{"formula": "LiRuGa4", "sg": "P4/mmm", "case": "neutral Li vacancy, 24-atom cell, from the pure elements", "xc": "DFT (LDA)", "remark": "doubtful: it includes the strain energy of another functional's geometry", "defect formation energy [eV]": 1.32}
{"formula": "monoclinic TiSn₃S₄Se₄", "sg": "C2/m, #12", "case": "neutral vacant S site (Va_S) (next to 2 Sn and 1 Ti), pure-element reservoirs, 24-atom supercell", "xc": "PET-MAD-S 1.6 (machine-learned potential)", "remark": "doubtful", "defect formation energy [eV]": 1.69}